With SG4, we obtain for rhombohedral magnesium rhodium zinc oxide (MgRh3Zn2O8) (space group R-3m, No. 166) an average DOS within approximately ±0.4 eV of the Fermi level of 0.495 states/eV per atom.